First-principles data

r2SCAN+rVV10 gives Rb₂K₂PdTe₂Cl₂ in #65 a net spin moment of 0.0 Bohr magnetons per atom.
r2SCAN meta-GGA gives a (301)-oriented surface of Ga₂Al₇ in #71 a work function of 4.1 eV.
HSE06 hybrid DFT predicts that K2BaGe4B14N14 in P3 has a calculated band gap with SOC of 1.67 eV.
HSE06 hybrid DFT predicts that calcium metaniobate in #14 has a calculated smallest direct gap of 4.76 eV.